Calculated properties

LDA run on bilayer of GaSe-type Ga2SSe (Se-Ga-Ga-S from the bottom) on H-MoTe2 midway between AbA BccB and AbA CaaC stacking, anion positions in capital letters, lowest plane first, strained to remove the lattice mismatch (remark: not checked against measurements) finished: energy relative to AbA BccB stacking = 22.59 meV per unit cell, perpendicular distance between facing atomic planes of neighbouring layers = 3.384 Å, electrostatic potential jump from the vacuum below to the vacuum above = -178.1 mV